Task: estimate the HSE06, as a correction to r²SCAN+rVV10 result for AgCdInS₃ (010) in Cm.
Answer: HSE06 E_vac − E_VBM at the most stable surface 6.07 eV and electron affinity (EA) from the HSE06 hybrid functional 4.75 eV

Task: estimate the HSE06, as a correction to r²SCAN+rVV10 result for YSbSe₃ (001) in P2₁/m.
Answer: HSE06 E_vac − E_VBM at the most stable surface 5.66 eV and electron affinity (EA) from the HSE06 hybrid functional 4.42 eV